Ti4Fe2PdPtSb4 in I-4 was studied in r²SCAN, where its ΔE_mix vs. I-42d Ti2FePtSb2 and I-42d Ti2FePdSb2 equals 0.302 meV/atom.